Simulation summary

MoVTaC₂ (R3m, #160), (11-20) surface, 7.6 Å thick
functional: HISS+SOC
density of states within about 0.2 eV of the Fermi level: 0.399 states/eV per atom

SnGe₇C₂ (I-4m2, #119)
functional: r2SCAN meta-GGA
remark: doubtful
density of states within about 0.2 eV of the Fermi level: 0.167 states/eV per atom

CrRaS₂ (P4/nmm, #129)
functional: r2SCAN meta-GGA
density of states within about 0.2 eV of the Fermi level: 0.176 states/eV per atom
spin polarisation near the Fermi level: 100 %
largest spin moment on one atom: 3.522 μB

HfTi2N2 (Immm)
functional: BEEF-vdW
density of states within about 0.2 eV of the Fermi level: 0.407 states/eV per atom

SnY₅S₄ (I4/m, #87), (001) surface, 11.2 Å thick
functional: r²SCAN+D3(BJ)-ATM
density of states within about 0.2 eV of the Fermi level: 0.305 states/eV per atom

Ru₂W (I4₁/amd, #141), (001) surface, 17.6 Å thick
functional: DFT (PBEsol)
density of states within about 0.2 eV of the Fermi level: 0.841 states/eV per atom

PdFe₃Mn₂ (C2/m, #12), (010) surface, 5.3 Å thick
functional: HSE06 hybrid DFT
density of states within about 0.2 eV of the Fermi level: 0.274 states/eV per atom
spin polarisation near the Fermi level: 1.94 %
largest spin moment on one atom: 4.136 μB

Ti2WCu (P4/mmm), (110) surface, 4.5 Å film
functional: r²SCAN+SOC
density of states within about 0.2 eV of the Fermi level: 0.937 states/eV per atom

RhGe (Pnma, #62), (001) surface, 9.7 Å thick
functional: r2SCAN meta-GGA
density of states within about 0.2 eV of the Fermi level: 0.513 states/eV per atom

GaRu₄Ti₅ (P4/mmm, #123)
functional: r²SCAN+SOC
remark: doubtful
density of states within about 0.2 eV of the Fermi level: 0.457 states/eV per atom

NiHfSi₂ (P4/nmm, #129), (100) surface, 14.6 Å thick
functional: r²SCAN+rVV10
density of states within about 0.2 eV of the Fermi level: 0.526 states/eV per atom

Nb8Sn (I4/mmm), (100) surface, 9.8 Å film
functional: WC
density of states within about 0.2 eV of the Fermi level: 1.226 states/eV per atom

Co₃WTi₄ (P4/mmm, #123), (110) surface, 8.5 Å thick
functional: HSE06 hybrid DFT
density of states within about 0.2 eV of the Fermi level: 0.530 states/eV per atom

CoMn (Pmma, #51), (100) surface, 11.6 Å thick
functional: v2-sregTM
density of states within about 0.2 eV of the Fermi level: 1.212 states/eV per atom

Pt2NiAgAl6 (P3m1), (11-20) surface, 4.2 Å film
functional: r2SCAN meta-GGA
remark: doubtful
density of states within about 0.2 eV of the Fermi level: 0.429 states/eV per atom

Co3Zn (P4/mmm), (110) surface, 7.1 Å film
functional: DFT (PBEsol)
density of states within about 0.2 eV of the Fermi level: 1.214 states/eV per atom
spin polarisation near the Fermi level: -67.55 %
largest spin moment on one atom: 1.820 μB